First-principles data

formula  space group  system  method  result
YLaO4(010) surface  Cm, monoclinic  film 7.9 angstroms in thickness  r2SCAN+D3(BJ)  electron affinity 0.8 eV
NiLaO3  Imma, orthorhombic  -  PBEsol+DMFT  largest lasting moment of a d shell in the paramagnet 0.573 μB; largest instantaneous moment of a d shell 1.356 μB